Q: What does MACE-MPA-0 (machine-learned potential) give for Sr2NbO4 (I4/mmm)?
A: The Hill shear modulus is 50.97 GPa, the E_Hill is 133.6 GPa, the elastic stiffness constant C11 is 226.7 GPa, the elastic stiffness constant C12 is 45.35 GPa, the elastic stiffness constant C13 is 78.87 GPa and the elastic stiffness constant C33 is 201.0 GPa.

Task: estimate the MACE-MPA-0 (machine-learned potential) result for CuAg3Co3 (Cm).
Answer: Hill shear modulus 34.56 GPa, E_Hill 94.70 GPa, polycrystalline Poisson's ratio ν (Hill average) 0.370, polycrystalline longitudinal sound velocity 4.237 km s⁻¹, transverse wave speed c_T in a polycrystalline solid 1.925 km s⁻¹ and Θ_D (elastic) 265.9 K

Q: What does PET-OMat-S (machine-learned potential) give for Pt3Li (Pm-3m)?
A: The Hill shear modulus is 72.65 GPa, the E_Hill is 193.4 GPa, the elastic stiffness constant C11 is 253.6 GPa, the elastic stiffness constant C12 is 159.4 GPa, the elastic stiffness constant C44 is 97.12 GPa and the polycrystalline Poisson's ratio ν (Hill average) is 0.331.

Q: What does PBEsol+D3 give for CaSr4O5 (I4/m)?
A: The Hill shear modulus is 70.49 GPa, the E_Hill is 173.5 GPa, the elastic stiffness constant C11 is 215.0 GPa, the elastic stiffness constant C12 is 58.91 GPa and the elastic stiffness constant C13 is 48.73 GPa.

Q: What does MACE-MPA-0 (machine-learned potential) give for CoRu2Mo (Cmcm)?
A: The Hill shear modulus is 134.3 GPa, the E_Hill is 346.3 GPa, the polycrystalline Poisson's ratio ν (Hill average) is 0.289, the polycrystalline longitudinal sound velocity is 6.413 km s⁻¹, the transverse wave speed c_T in a polycrystalline solid is 3.493 km s⁻¹ and the Θ_D (elastic) is 487.6 K.

Task: estimate the DFT-PBEsol result for L12-ordered Ni3Co (remark: doubtful: the cell is unstable against strain in DFT).
Answer: Hill shear modulus 115.5 GPa, E_Hill 298.1 GPa, elastic stiffness constant C11 329.8 GPa, elastic stiffness constant C12 190.2 GPa, elastic stiffness constant C44 161.9 GPa and polycrystalline Poisson's ratio ν (Hill average) 0.290

Task: estimate the MACE-MPA-0 (machine-learned potential) result for Al2Mn3PdZr2 (P3m1).
Answer: Hill shear modulus 34.26 GPa, E_Hill 89.88 GPa, elastic stiffness constant C11 132.7 GPa, elastic stiffness constant C12 79.31 GPa, elastic stiffness constant C13 51.76 GPa and elastic stiffness constant C33 101.7 GPa

Task: estimate the MACE-MPA-0 (machine-learned potential) result for TiZr3Sb4 (P-3m1).
Answer: Hill shear modulus 50.25 GPa, E_Hill 127.9 GPa, highest Gamma-point phonon wavenumber of the calculated cell 215.0 1/cm, relative energy E_rel (reference: P3m1 ordering) 4.083 meV atom⁻¹, polycrystalline Poisson's ratio ν (Hill average) 0.272 and polycrystalline longitudinal sound velocity 4.779 km s⁻¹

Task: estimate the DFT-PBEsol result for WLiNaO4 (I-4).
Answer: Hill shear modulus 8.09 GPa, E_Hill 22.29 GPa, elastic stiffness constant C11 39.27 GPa, elastic stiffness constant C12 23.58 GPa and elastic stiffness constant C13 28.28 GPa

Task: estimate the MACE-MPA-0 (machine-learned potential) result for Ca3BaO4 (Cmmm).
Answer: Hill shear modulus 55.22 GPa, E_Hill 137.1 GPa, polycrystalline Poisson's ratio ν (Hill average) 0.241, polycrystalline longitudinal sound velocity 6.248 km s⁻¹, transverse wave speed c_T in a polycrystalline solid 3.650 km s⁻¹ and Θ_D (elastic) 477.3 K

Q: What does MACE-MPA-0 (machine-learned potential) give for Al2Ni4La (I4/mmm)?
A: The Hill shear modulus is 45.91 GPa, the E_Hill is 120.7 GPa, the elastic stiffness constant C11 is 183.1 GPa, the elastic stiffness constant C12 is 92.64 GPa, the elastic stiffness constant C13 is 57.35 GPa and the elastic stiffness constant C33 is 196.7 GPa.

Task: estimate the PET-OMAD-S (machine-learned potential) result for Cu3AgPd5 (I-4m2).
Answer: Hill shear modulus 16.71 GPa, E_Hill 48.15 GPa, elastic stiffness constant C11 156.0 GPa, elastic stiffness constant C12 126.7 GPa, elastic stiffness constant C13 125.3 GPa and elastic stiffness constant C33 159.6 GPa

Task: estimate the PET-OMat-S (machine-learned potential) result for Lu8AsP3Sb4 (I4/mmm).
Answer: Hill shear modulus 44.79 GPa, E_Hill 111.3 GPa, elastic stiffness constant C11 129.0 GPa, elastic stiffness constant C12 64.25 GPa, elastic stiffness constant C13 22.12 GPa and elastic stiffness constant C33 173.8 GPa

Task: estimate the MACE-MPA-0 (machine-learned potential) result for MnCuSr2O3Se (P4/nmm).
Answer: Hill shear modulus 26.14 GPa, E_Hill 68.98 GPa, elastic stiffness constant C11 135.7 GPa, elastic stiffness constant C12 52.02 GPa, elastic stiffness constant C13 36.24 GPa and elastic stiffness constant C33 79.39 GPa

Q: What does MACE-MPA-0 (machine-learned potential) give for FeRbCl3 (Pm-3m)?
A: The Hill shear modulus is 18.23 GPa, the E_Hill is 47.68 GPa, the polycrystalline Poisson's ratio ν (Hill average) is 0.308, the polycrystalline longitudinal sound velocity is 4.477 km s⁻¹, the transverse wave speed c_T in a polycrystalline solid is 2.358 km s⁻¹ and the Θ_D (elastic) is 268.1 K.

Q: What does PET-MAD-S 1.6 (machine-learned potential) give for Mo2VTiN4 (P3m1)?
A: The Hill shear modulus is 180.5 GPa, the E_Hill is 448.6 GPa, the elastic stiffness constant C11 is 457.0 GPa, the elastic stiffness constant C12 is 155.9 GPa, the elastic stiffness constant C13 is 209.9 GPa and the elastic stiffness constant C33 is 589.0 GPa.